Crystal	Space group	Theory	Remark	Calculated E_g [eV]	experiment
tetragonal KIO₃	P-42₁c	HSE06	-	4.1	KIO3 (P1): optical gap = 4.02 eV (single crystal, 298 K, optical absorption edge)
rhombohedral Tl₂DyCuSe₃	R3m	HSE06	4f levels left out	0.9	-
tetragonal LaOsIrSi₂	I-4m2	r2SCAN+rVV10	-	0.0	-
tetragonal KSn₂Br₅	I4/mcm	HSE06	-	3.1	-
tetragonal Li₄Cu₂AlSn	P-4m2	r2SCAN	-	0.0	-
monoclinic KNaTlPO₄	P2₁/m	HSE06	-	5.0	-
orthorhombic KBaNbO₄	Pna2₁	DD-r2SCANH with spin-orbit coupling	-	7.4	-
triclinic Ga₂Si₄O₁₁	P1	r2SCAN	-	5.2	-
Ca3SnSe4	P4/mmm	HSE06	-	0.7	-
Nb2O5	Pbam	DD-r2SCANH with spin-orbit coupling	-	3.5	Nb2O5 (phase not stated): band gap = 3.48 eV
monoclinic Hg₂As₃Cl	C2/c	HSE06	-	1.5	-
BaHoNi2O6	P4/mmm	r2SCAN	4f levels left out	0.0	-
monoclinic K₂Mo₂O₇	P2₁/c	r2SCAN+rVV10	-	2.6	-
triclinic Li₃Sn₂Cl₇	P1	HSE06	-	4.3	-
rhombohedral NaBiTi₂O₆	R3	r2SCANh	-	3.9	Na0.5Bi0.5TiO3 (alloy, R3c): optical gap = 3.03 eV (ceramic, direct-gap Tauc extrapolation, UV-visible Tauc plot)
hexagonal YPt₂Pb	P6₃/mmc	r2SCAN	-	0.0	-
orthorhombic HgBr₂	Cmc2₁	HSE06+D3	-	3.4	band gap = 3.5 eV (end member of Hg(Br,I)2 series)
monoclinic Au₃TeI	P2₁/m	HSE06	-	0.7	-
cubic ordered Sr₀.₅Ca₀.₅Au	Fm-3m	r2SCAN	-	0.0	-
trigonal LiNbWO₆	P3	HSE06	-	4.3	-
triclinic (C₄H₅O₂N₃)(NH₃)	P1	an optimally tuned hybrid	-	5.5	-
monoclinic CdZnGe₂O₆	C2/c	DD-r2SCANH with spin-orbit coupling	-	4.8	-
orthorhombic Cs₂AgGeCl₅	Ima2	DD-r2SCANH with spin-orbit coupling	-	5.2	-
KSr2IO6	R-3	HSE06	-	4.8	-